- clean Si(001)-(2×1) surface, gain peak (mostly the symmetric Si-H stretch of SiH3 bonded to Ge) in the infrared difference spectrum (after less before, reacting groups only, field normal to the surface, 20 cm-1 line width) of the step SiH4(g) → SiH3* + H* (at neighbouring atoms of two dimers in one row (bare Ge and bare Ge)), 2.4 nm² cell: r2SCAN+rVV10 (remark: not checked against measurements; this method's intensities are noisy on Si and Ge, and weak ones by twofold or more; the product may have lower forms) increase in I_IR per cell, reported as one line of the same peak amplitude 21 km/mol
- B4 ZnO, substitutional Sn impurity at the Zn site, charge +1, spin 1/2, about C3v symmetry, nucleus: O with 4 Zn at 1.96 to 1.99 Å, 3.79 Å from the atom with the most spin, mean of 9 alike: DD-PBE0 on HSE06 geometries (remark: probably depends on the cell's size) Fermi contact hyperfine coupling a_iso of ¹⁷O -18.8 MHz, A_dip(¹⁷O) (A∥ = A_iso + 2A_dip) -0.83 MHz, ¹⁷O quadrupole coupling constant -0.37 MHz, Voronoi atomic spin population ρ 0.008 electrons
- amorphous In-Ga-Zn oxide (In:Ga:Zn = 4:2:3), O atom (bonded to 2 In and 1 Ga; 2.87 Å from the defect) at an O vacancy holding one H (charge +1; as H on metal; the missing O was bonded to 3 In; nearest metals In at 2.0 Å, In at 2.2 Å, In at 2.2 Å, Ga at 3.0 Å and Zn at 3.1 Å): HSE06 on r2SCAN geometries (remark: such values missed their lab check; a learned potential made the glass) ¹⁷O quadrupolar coupling constant C_Q 4.78 MHz
- sigma-5 (310)[001] symmetric tilt grain boundary in fcc Ir with W impurity, one solute atom per 0.94 nm²: DFT-PBEsol (remark: the same calculation in r2SCAN missed its lab check) segregation energy at the most stable site, relative to a substitutional site in bulk Ir (negative = favorable segregation) -0.31 eV
- (2×2)-O/Ru(0001) (0.25 ML, hcp hollow), surface Ru atom (bonded to O and 9 Ru, and to S of the adsorbate; 1.1 Å below the adsorbate-free surface's top heavy atom) beside intact adsorbed COS, coverage 0.99 per nm²: r2SCAN+rVV10 (remark: partly dissociated, with a bond stretched by over 18%; at best metastable, as a reacted form is lower) bond length d(Ru-O) 2.03 Å, shortest Ru-Ru bond distance 2.60 Å, d_max(Ru–Ru) 2.83 Å, r(Ru_surf–S_ads) 2.37 Å
- excess oxygen atom in a-Mo2C, in one cell, at the highest saddle of the easiest endless path, with nearby atoms Mo 2.01, Mo 2.09, Mo 2.11, Mo 2.25, C 2.29, Mo 2.48 Å away, without zero-point energy: DFT-r2SCAN (remark: not checked against measurements; for H in metallic glasses such barriers are mostly above the measured ones; a learned potential made the glass) E_a per atom for permeation from triplet O2(g) -0.44 eV, activation energy for diffusion 2.11 eV
- gaseous OPh⁻, singlet, anion of: phenoxyl radical: ωB97X-D3(BJ) length of the C–O bond 1.266 Å, length of the shortest C-C bond 1.382 Å, largest bonded C–C distance 1.441 Å, length of the C–H bond 1.088 Å
- bare Ru(0001) vs. amorphous Si3N4, NH2 and NH densities 4.3 and 4.3 nm⁻², initial uptake of bis(ethylcyclopentadienyl)ruthenium after the inhibitor bis(dimethylamino)dimethylsilane (100 Pa; a full layer wherever it stays), precursor at 10 Pa: transition-state theory on optB88-vdW//r2SCAN+rVV10 (no better than guessing on published processes) (remark: r2SCAN+rVV10 missed its lab check on sticking probabilities; first steps on ideal surfaces, not a film's selectivity; one patch of a glass that a learned potential made; the slab has a lower form; this approach missed its lab check on selectivity; uptake on Ru(0001) is rough; uptake on Si3N4 is rough) log10 of the relative uptake rate on Ru(0001) versus Si3N4 at 150 °C 16.3, log10 of the relative uptake rate on Ru(0001) versus Si3N4 at 250 °C 13.1, log10 of the relative uptake rate on Ru(0001) versus Si3N4 at 350 °C 11.0
- electron-induced dipolar dissociation of gaseous AlH(NCO) into H⁻ and Al(NCO)⁺: B2GP-PLYP-D3(BJ)//ωB97X-D3(BJ) (remark: not checked against measurements) thermodynamic threshold energy at 0 K 10.05 eV
- RhSi in Pnma, vacancy-mediated Si self-diffusion jump, 2.66 Å jump with fractional vector -0.37, -0.5, 0.11: DFT-PBEsol (remark: not checked against measurements) migration barrier 1.18 eV
- gas-phase reaction TiH(OEt)3 → Ti(OEt)2 + EtOH: ωB97M-V//PBE0-D3(BJ) (remark: not checked against measurements; unsure, as CCSD(T) disagrees) enthalpy change of the reaction at 298 K 261.1 kJ/mol, Gibbs free energy of reaction at 298 K and 1 bar 207 kJ/mol, Gibbs free energy of reaction at 500 K and 1 bar 167 kJ/mol, Gibbs free energy of reaction at 700 K and 1 bar 128 kJ/mol
- c-BP, Li interstitial defect, charge +1: DFT-r2SCAN Li self-force constant (same in all directions) 10.2 eV/Å²
- beta-Ga2O3 in C2/m, Tc on Ga's site, on the Ga site with 4 O neighbours at a mean 1.84 Å, net spin 1 μB at charge +3 and 2 μB at charge +2, in a metastable form at charge +2: DD-r2SCAN (remark: such barriers missed their lab check, and real ones can be far lower) classical electron trapping barrier from configuration-coordinate potential energy curves, defect charge +3 before capture 1.67 eV, Marcus barrier for electron capture in charge state +3 1.82 eV
- pseudomorphic Cu on Ni(110), 2 monolayers: r2SCAN+rVV10 work function (WF) 4.44 eV, d_min between first-ML atoms and substrate Ni 2.50 Å, QTAIM (Bader) charge per atom of the first layer -0.01 e, magnitude of the Hirshfeld spin moment per top-layer atom 0.02 μ_B, surface-layer d-band centre with respect to the Fermi level -2.43 eV
- the reaction CH3NCH2* → CH3NCH* + H* on Ru/Si-terminated CsCl-type RuSi(110): rev-vdW-DF2 (remark: not checked against measurements) energy change of the surface reaction, each species adsorbed on its own 0.08 eV
- otherwise clean Al0.25Ga0.75N(10-10) surface, reaction Mg(C5H5)2(g) + NH2* → NH(MgC5H5)* + C5H6(g) (exchange with a surface group; the two bonds swap partners) at a surface Ga atom, a neighbouring N bears H, 1.29 nm² cell: rev-vdW-DF2//r2SCAN+rVV10 (remark: not checked against measurements; a higher saddle may lie on the way; crowded by its periodic images; one random arrangement of the alloy; the saddle covers only a later part of the step) activation energy from the start of the reaction path 1.56 eV, relative energy of the transition state (zero = separated reactants) -1.67 eV, barrier for the back reaction of the adsorbed products 0.63 eV